Calculated properties

MgZn2S3 (Cmc2_1, no. 36) was studied in G0W0 with the Wannier-Mott model (from r2SCAN) (remark: with the binding by the Wannier-Mott model), where its theoretical optical gap by G0W0 and the Bethe-Salpeter equation equals 4.23 eV and its energy of the lowest direct exciton by G0W0 and the Bethe-Salpeter equation equals 4.23 eV.
Within G0W0 with the Bethe-Salpeter equation (from r2SCAN), La3InO6 (Cmc2_1, no. 36) (remark: estimated for the indirect exciton, with the direct one at 4.37 eV) is found to have a theoretical optical gap by G0W0 and the Bethe-Salpeter equation of 4.27 eV.